Calculated properties

Compound & Symmetry & Functional & Bulk modulus [GPa] \\
\hline
InGaSe2 & R3m & r²SCAN & 20 \\
TaMo$_8$Fe & P4/m, tetragonal & r²SCAN & 250 \\
MgPtSn & F-43m & r²SCAN & 103 \\
GaIrSe$_3$ & R3m, rhombohedral & r²SCAN+D4 & 48 \\